Calculated properties

Compound & Space group & Theory & Average volume per atom [Å^3/atom] \\
\hline
Rb2NaPuBr6 & P21/c & r2SCAN+U & 35.9 \\
AgAu5Ga & P4/mmm & DFT (r2SCAN) & 18.0 \\